DFT results

[PBEsol] W2AlRh (Pmm2, no. 25): enthalpy of formation = -0.07 eV/atom
[HSE06+BSE] SrHfO3 (Cmcm, no. 63), -1.5% biaxial strain in the (010) plane: RI at 589 nm (incl. excitons) = 2.113
[r2SCAN] Ta5Nb (P4/mmm, no. 123): lowest ω_opt(Γ) (< 0 if imaginary) = 58.39 1/cm
[r2SCAN] Mg3N2 (R-3c), -0.5% uniaxial strain along [0001]: lowest ω_opt(Γ) (< 0 if imaginary) = 231.2 1/cm, Tr(κL)/3 at room temperature = 16.86 W/(m·K), κph(300 K) perpendicular to the c axis = 16.39 W/(m·K), lattice thermal conductivity in the c direction at room temperature = 17.80 W/(m·K), κl,avg (300 K, no isotope scattering) = 17.67 W/(m·K)
[r2SCAN] SrPdO3 (P6322, no. 182): orientationally averaged electronic relative permittivity εr,∞ = 4.813, mean long-wavelength refractive index = 2.194
[PET-OMAD-S (machine-learned potential)] Na2K (P63/mmc, no. 194): B0 = 6 GPa
[PET-MAD-S 1.6 (machine-learned potential)] ordered Zr0.5Ti0.5Ir3 (P4/mmm, no. 123): enthalpy of formation = -0.79 eV/atom
[HSEsol] Co3Cd2B2 (Cmmm, no. 65): theoretical band gap = 0.00 eV